DFT results

Crystal  Case  Theory  Remark  Result
clean β-Si3N4(0001) surface  C atom (in C2H5S; bonded to 2 H, C and S) of reacted EtSH (split into C2H5S (on N and Si) and H (on Si)), coverage 0.67 per nm²  r²SCAN ΔSCF on r²SCAN+rVV10 geometries  not checked against measurements; the surface is metastable, as it has a lower form; other products may be lower  core-level C 1s binding-energy shift (relative to C bonded to 2 H, C and S in gaseous EtSH) -0.61 eV; initial-state part of the C 1s shift (relative to C bonded to 2 H, C and S in gaseous EtSH) 1.05 eV; final-state (screening) part of the C 1s shift (relative to C bonded to 2 H, C and S in gaseous EtSH) -1.66 eV
Ru(0001) (clean surface)  C atom (in C14H16Ru; bonded to 2 C and Ru, and to 2 Ru of the surface) of reacted Ru(EtCp)2 (split into C14H16Ru (on Ru) and 2 × H (on Ru)), coverage 0.99 per nm²  RPBE ΔSCF on r²SCAN+rVV10 geometries  not checked against measurements; other products may be lower  C 1s chemical shift ΔEb against C with H, 2 C and Ru neighbours (the heavy ones at 1.43, 1.43 and 2.18 Å) in Ru(EtCp)2 vapour, corrected by adding the work function of the adsorbate-free substrate -0.61 eV